DFT results

| Crystal | Space group | System | Functional | Remark | Result |
|---|---|---|---|---|---|
| BaSr2Au3In9 | Fmm2 | - | DFT (r2SCAN) | - | cell volume per atom 26.9 Å^3/atom |
| tetragonal lead titanate | P4mm | phosphorus-for-lead substitution, 1 in 8 | DFT (PBEsol) | doubtful | substitution energy 1.10 eV |
| MgAuIn | F-43m | (110) surface, 11.4 Å film | TASK | doubtful | density of states within about 0.2 eV of the Fermi energy 0.403 states/eV per atom |
| NbSe4 | P4/mcc | (100) surface plane, 11.8 Å film | mBEEF | - | workfunction 5.60 eV |
| Ge7Si5 | Pm | - | DD-RSH-CAM | - | calculated widest DOS gap near the Fermi level EF 0.923 eV; calculated energy of the lowest unoccupied state relative to the highest occupied state 0.923 eV |
| L12 Ag3In | - | - | LDA+SOC | - | calculated energy band gap 0.00 eV |
| Mn3Pt | Pm-3m | (311) surface plane, 4.3 Å film | DFT (PBEsol) | doubtful | E_surf 2.53 J/m2 |
| RuAl6 | Cmcm | iron-for-ruthenium substitution, 1 in 4 | optB88-vdW | doubtful: it includes the strain energy of another functional's geometry | substitution energy 0.93 eV |
| Mg3Nb6O11 | P-3m1 | palladium-for-niobium substitution, 1 in 12 | DFT (PBEsol) | - | substitution energy 3.52 eV |
| ordered GeS0.25Se0.75 | Pc | chlorine-for-selenium substitution (site 2 of 3), 1 in 12 | hybrid DFT (HSE06) | doubtful: it includes the strain energy of another functional's geometry | substitution energy 0.70 eV |
| Sr2Ni3 | P-3m1 | (10-10) surface plane, 10.5 Å film | hybrid DFT (HSE06) | - | calculated energy band gap 0.00 eV |
| La4Ag2O | I4/mmm | (001) surface, 15.1 Å film | r²SCAN+D4 | - | workfunction 2.29 eV |
| CsRbHOCl | Cm | neutral oxygen self-interstitial, 30-atom cell, from the pure elements | MACE-MPA-0 (machine-learned potential) | doubtful | formation energy 0.44 eV |
| MgGa | Cmcm | (001) surface plane, 10.3 Å film | DFT (PBEsol) | doubtful | density of states within about 0.2 eV of the Fermi energy 0.458 states/eV per atom |
| Co6HfSi4 | P-6m2 | - | DFT (PBEsol) | - | cell volume per atom 11.5 Å^3/atom |
| ordered Ba0.5Sr0.5Te | R3m | (11-20) surface plane, 7.0 Å film | PBEsol+D3(BJ) | - | ionization energy 3.76 eV |
| CsRbCa2Bi2 | P4mm | - | DFT (r2SCAN) | - | calculated widest DOS gap near the Fermi level EF 1.421 eV; calculated energy of the lowest unoccupied state relative to the highest occupied state 1.421 eV |
| Ir2SbAsS2 | P21 | - | DFT-LDA | - | hole effective mass (harmonic mean over directions) 0.483 m₀ |
| SrIn6Ga2 | P4/mmm | Zn substituting for Ga, 1 in 8 | DFT (r2SCAN) | - | density of states within about 0.4 eV of the Fermi energy 0.413 states/eV per atom |
| Zr2Co2Cu | P4/mbm | (100) surface, 13.2 Å film | hybrid DFT (HSE06) | - | calculated energy band gap 0.00 eV |
| Na2RhF6 | P-31m | neutral hydrogen interstitial, 27-atom cell | DFT (r2SCAN) | - | greatest distance moved by any host atom 0.414 angstrom |
| Nb5S4 | I4/m | tellurium-for-sulfur substitution, 1 in 12 | HSE12s | - | density of states within about 0.4 eV of the Fermi energy 0.384 states/eV per atom |
| Sr2OTe | Cmcm | (110) surface plane, 8.1 Å film | hybrid DFT (HSE06) | - | nearest-neighbor distance averaged over all atoms 2.503 angstrom; film thickness measured between the outermost atomic centers 6.988 angstrom; minimum interatomic distance 2.164 angstrom |
| Mn2Ni4Zn3 | C2/m | (001) surface plane, 7.4 Å film | HISS | - | density of states within about 0.2 eV of the Fermi energy 0.289 states/eV per atom; DOS spin polarization near EF -7.42 %; largest single-site spin moment (m_max) 4.182 μ_B |
| CaAlSiN3 | P21 | - | r²SCAN+D3(BJ) | - | cell volume per atom 11.6 Å^3/atom |
| IrPtSi | F-43m | neutral silicon self-interstitial, 48-atom cell | SCAN+rVV10 | - | density of states within about 0.4 eV of the Fermi energy 0.211 states/eV per atom |
| SrLaTi2O6 | Pmn21 | neutral antisite strontium on the lanthanum sublattice, 40-atom cell, from the pure elements | DFT (r2SCAN) | - | formation energy 0.24 eV |
| BaAgSb | P-6m2 | tin-for-antimony substitution (site 2 of 2), 1 in 12 | DFT (PBEsol) | - | substitution energy 0.83 eV |
| V5Cr4 | I4/mmm | (110) surface, 6.1 Å film | DFT-LDA | - | calculated energy band gap 0.00 eV |
| Ga7SeN8 | Cm | far pair | DFT-LDA | doubtful: it includes the strain energy of another functional's geometry | pair interaction energy E_int (negative values indicate attraction) -0.412 eV |
| Sc2Cu2Sn | Cmmm | (110) surface, 3.9 Å film | hybrid DFT (HSE06) | doubtful | density of states within about 0.2 eV of the Fermi energy 0.752 states/eV per atom |
| Heusler TaCo2Al | - | (110) surface plane, 8.3 Å film | DFT (r2SCAN) | - | nearest-neighbor distance averaged over all atoms 2.489 angstrom; film thickness measured between the outermost atomic centers 6.400 angstrom; minimum interatomic distance 2.442 angstrom |